DFT results

Crystal & Symmetry & Case & Functional & Remark & Result \\
\hline
NbP (niobium phosphide) & I41md & isolated [100] nanowire with a diameter of 0.49 nm, made, 4 atoms per repeat, as Nb2P2, 300 K, current along the wire & RPBE on rescaled r2SCAN geometries & not checked against measurements & ballistic conductance (Fermi level shifted by -0.2 eV) 1.55 G₀; ballistic conductance (Fermi level shifted by -0.1 eV) 0.478 G₀; ballistic conductance (Fermi level shifted by +0.1 eV) 0.619 G₀; ballistic conductance (Fermi level shifted by +0.2 eV) 0.997 G₀ \\
heavily In-doped 4H-SiC (P6_3mc) with 2.08% substitution on the Si sublattice (1.0×10²¹ cm⁻³) & - & periodic array of neutral dopants, site beside 4 C (hexagonal), at the undoped r2SCAN lattice, site symmetry 3m & DFT-r2SCAN & not checked against measurements; another form is close in energy, and other methods may prefer it & mean nearest-neighbor distance of In 2.125 Å; shortest nearest-neighbor distance of In 2.121 Å; longest nearest-neighbor distance of In 2.126 Å; displacement of In from the lattice site 0.01 Å; mean nearest-neighbor distance of the replaced atom in the undoped host 1.888 Å; mean linear lattice strain if the cell were freed 0.353 % \\
zinc-blende GeSi & F-43m & Zn on Si's site, ordered model, charge -2, no free-carrier scattering, 1e20 defects/cm³ & r2SCAN + T-matrix and Boltzmann transport & this method missed its lab check on dopants that give free carriers; the real, disordered material conducts heat much less well & mean phonon-defect scattering rate (0.5 THz) 0.011 ns⁻¹; mean phonon-defect scattering rate (1 THz) 0.20 ns⁻¹; mean phonon-defect scattering rate (1.5 THz) 1.6 ns⁻¹; mean phonon-defect scattering rate (2 THz) 17 ns⁻¹; mean phonon-defect scattering rate (3 THz) 91 ns⁻¹; mean phonon-defect scattering rate (4 THz) 55 ns⁻¹ \\
gaseous TeI & - & name: tellurium monoiodide & r2SCAN-D4//ωB97X-D3(BJ) & not checked against measurements; probably a little low, as the bonds to iodine come out too short & vertical electron affinity 2.13 eV; anion vertical detachment energy 2.25 eV \\
a rearranged form of amorphous Al2O3 with OH, after replacing 5.4 OH per nm² by Cl & - & 1.11 nm² cell & r2SCAN+rVV10 & a rebuilt layer, which a real surface needn't reach; one patch of a glass that a learned potential made & highest occupied level of the slab's upper half (relative to vacuum) -8.02 eV; lowest unoccupied level of the slab's upper half (relative to vacuum) -3.75 eV \\
vacuum-separated HfO2 (011) slab containing 8 cation layers and constructed from the monoclinic structure (space group P21/c) & - & with 2 × (O replaced by 2 F) on each face per 37 Å² cell & r2SCAN+rVV10 & not checked against measurements & effective coordination number in cation layer 1 (counted from the surface, mean of both faces) 5.7; effective coordination number in cation layer 2 (counted from the surface, mean of both faces) 6.7; effective coordination number in cation layer 3 (counted from the surface, mean of both faces) 6.6; effective coordination number in cation layer 4 (counted from the surface, mean of both faces) 6.7 \\
Si(111) surface with each topmost Si atom capped by one OH & - & surface Si atom (bonded to 4 Si; 2.4 Å below the surface's top heavy atom; one of 9 alike) & r2SCAN+rVV10 & an idealized termination & shortest bond length Si-Si 2.34 Å; longest bond length Si-Si 2.36 Å \\
an isolated pair of neutral Mg and Kr atoms & - & lowest electronic state found, relative to the separate atoms & scalar-relativistic PBE0 & not checked against measurements & interaction energy (1.8 Å apart) 5.802 eV; interaction energy (2 Å apart) 3.159 eV; interaction energy (2.2 Å apart) 1.824 eV; interaction energy (2.4 Å apart) 1.102 eV; interaction energy (2.6 Å apart) 0.681 eV; interaction energy (2.8 Å apart) 0.421 eV \\
reaction RhO(EtCp)* → Rh(EtCp)* + O* on Rh(211) & - & - & harmonic transition-state theory on r2SCAN+rVV10//rev-vdW-DF2 & the same calculation in rev-vdW-DF2 missed its lab check on barriers; the barrier may be far too high, as the path may not begin at the reactant's lowest pose; the slab's lower magnetic state isn't used & log10 of the backward rate constant in s⁻¹ (300 °C, per site at unit coverages) 7.9 \\
clean anatase TiO2(101) surface & - & surface Ti atom (bonded to 5 O, and to O of the adsorbate; 0.7 Å below the adsorbate-free surface's top heavy atom) beside intact adsorbed MeOH, coverage 0.86 per nm² & PBEsol ΔSCF on r2SCAN+rVV10 geometries & less sure for a transition metal in a compound & core-level Ti 2p3/2 binding-energy shift (relative to the substrate's own line) 0.04 eV \\
asymmetric 90.0° tilt grain boundary about [110], (-1 1 0)/(0 0 -1) in bcc Mo & - & - & DFT-PBEsol & not checked against measurements & grain boundary energy 1.75 J/m² \\
Sc3PbC & Pm-3m & r2SCAN structure & LAK + Boltzmann transport with a constant mean free path & not checked against measurements & transverse orbital magnetoresistance Δρ/ρ (averaged over three axes, with field times mean free path at 100 T nm) 0.33 %; transverse orbital magnetoresistance Δρ/ρ (averaged over three axes, with field times mean free path at 1000 T nm) 14 %; longitudinal orbital magnetoresistance Δρ/ρ (averaged over three axes, with field times mean free path at 100 T nm) 0.076 %; longitudinal orbital magnetoresistance Δρ/ρ (averaged over three axes, with field times mean free path at 1000 T nm) 1.8 % \\
wurtzite GaN alloyed with La at 8.33% of the cation sites & - & (0001) film at -1% biaxial strain, one quasi-random Ga44La4N48 cell & DFT-PBEsol & the same calculation in r2SCAN+rVV10 missed its lab check & optical permittivity perpendicular to c 6.28; optical permittivity along c 6.51 \\
zinc-blende GaSb & F-43m & Te on Sb's site, charge +1, no free-carrier scattering & r2SCAN + T-matrix and Boltzmann transport & this method missed its lab check on dopants that give free carriers; the defect's scattering is probably a little low & threshold defect concentration (lowering the lattice thermal conductivity at 300 K by 10%) 9e+19 cm⁻³ \\
Zn-site-doped ZnO (P63mc, [Ge]/([Ge]+[Zn]) = 2.78%, N_Ge = 1.2×10²¹ cm⁻³) & - & periodic array of neutral dopants, at the undoped r2SCAN lattice, no spin-orbit coupling & HSE06 on r2SCAN geometries & not checked against measurements & Fermi level above the conduction band edge (undoped host with as many electrons in jellium) 1.751 eV \\
the gas-phase reaction Sn(NMe2)4 → SnH(NMe2)3 + MeN=CH2 & - & - & ωB97M-V//PBE0-D3(BJ) & not checked against measurements & activation enthalpy at 298 K (one step) 230.5 kJ/mol; Gibbs energy of activation at 298 K and 1 bar (one step) 228 kJ/mol; Gibbs energy of activation at 500 K and 1 bar (one step) 226 kJ/mol; Gibbs energy of activation at 700 K and 1 bar (one step) 223 kJ/mol \\
free pair of neutral palladium and thallium atoms & - & lowest electronic state found, relative to the separate atoms & scalar-relativistic LDA & not checked against measurements; lacks spin-orbit coupling, which matters here & interaction energy (1.1 Å apart) 196.1 eV; interaction energy (1.2 Å apart) 127.3 eV; interaction energy (1.3 Å apart) 82.61 eV; interaction energy (1.4 Å apart) 53.11 eV; interaction energy (1.5 Å apart) 33.15 eV; interaction energy (1.6 Å apart) 20.02 eV \\
quartz (silicon dioxide) & P3221 & Ag incorporated on the Si sublattice, charge 0, spin 1/2, about C2 symmetry, nucleus: Ag with 4 O at 1.89 to 2.05 Å, part of the defect, 2.05 Å from the atom with the most spin & DFT-HSE06 & transition-metal guests' couplings missed their lab check; HSE06, which gave the structure, may spread the hole too far; the orbital term is left out, and may be large & axial ¹⁰⁷Ag hyperfine coupling b (A∥ = a + 2b) 24.8 MHz \\
monoclinic ZrO2 & P21/c & La on Zr's site next to interstitial H, charge 0, C1 symmetry, local vibrational mode: the highest of 2, mainly a stretch of O-H & DFT-r2SCAN & the structure may be metastable in r2SCAN & share of the mode's kinetic energy (on the defect's H) 0.94; share of the mode's kinetic energy (on an O 0.98 Å from the defect's H) 0.06 \\
gas-phase dissociative electron attachment e⁻ + Sn(SiMe3)Cl3 → SnCl3⁻ + SiMe3 & - & - & PBE0-D3(BJ)//ωB97X-D3(BJ) & not checked against measurements & thermochemical threshold energy at 0 K -0.94 eV \\
atomic Cl adsorbed on fluorinated bixbyite In2O3(111), with 10.1 F per nm² & - & coverage 0.56 per nm² & HSE06-D3//r2SCAN+rVV10 & not checked against measurements; distant slab atoms move, so it may depend on the cell's size; one of several forms of this termination & adsorption energy (negative if bound) -0.50 eV; adsorption energy (against half a free Cl2 molecule) 0.81 eV \\
5-layer stack of WS2 in AbA BcB AbA BcB CaC stacking & - & sites lettered from the bottom, anions in capitals & r2SCAN+rVV10 & not checked against measurements & conduction band minimum relative to the vacuum above (at 0.53 of the way from Γ to K) -4.134 eV; share of the conduction band minimum on layer 1 from the bottom 11 %; share of the conduction band minimum on layer 2 from the bottom 24 %; share of the conduction band minimum on layer 3 from the bottom 40 %; share of the conduction band minimum on layer 4 from the bottom 20 %; share of the conduction band minimum on layer 5 from the bottom 5 % \\
aqueous deprotonation reaction [Co(H2O2)(O2)(H2O)4]⁺ → [Co(HO2)(O2)(H2O)4] + H⁺ & - & ligand, in any protonation state: peroxide & ωB97M-V/SMD//B3LYP-D4 with 12 explicit outer waters & this method missed its lab check; the method's mean absolute error on like measurements is 1.6 log units; a ligand is largely a radical, so the oxidation state is only formal & pKa at 25 °C 6.8; standard Gibbs energy of reaction at 25 °C 39.0 kJ/mol \\
Cu (copper) & Fm-3m & in shear on (111) along [11-2], other stresses relaxed & RPBE & - & true shear stress (at 1.4% shear strain) 0.41 GPa; true shear stress (at 3.5% shear strain) 0.93 GPa; true shear stress (at 7% shear strain) 1.56 GPa; true shear stress (at 10.5% shear strain) 1.90 GPa; true shear stress (at 11.4% shear strain) 1.94 GPa; true shear stress (at 12.2% shear strain) 1.97 GPa \\